r2SCAN+U, harmonic gives Cd3MnO4 in No. 31 a centroid of the r2SCAN+U phonon DOS of 262 cm^-1, a r2SCAN+U ZPE of 48.7 meV per atom, a maximum phonon frequency (r2SCAN+U) of 498 cm^-1, an RMS displacement of O along one axis at 0 K (r2SCAN+U) of 0.0595 Å, a mean force constant of the oxygen sublattice at the r²SCAN+U level of 150 N/m and an RMS displacement of O along one axis at 298 K (r2SCAN+U) of 0.110 Å.

r2SCAN+U, harmonic gives Ra2SrMoO6 in R-3 a centroid of the r2SCAN+U phonon DOS of 268 cm^-1, a r2SCAN+U ZPE of 49.8 meV per atom, a maximum phonon frequency (r2SCAN+U) of 786 cm^-1, a mean force constant of the strontium sublattice at the r²SCAN+U level of 163 N/m and a centroid of the Sr partial vibrational DOS (r2SCAN+U) of 168 cm^-1.